We ran DFT (PBE) on the (100) surface of TiCoNiSi6 (I4mm) (7.2 Å film) and found that its density of states within about 0.2 eV of the Fermi level is 0.413 states/eV per atom.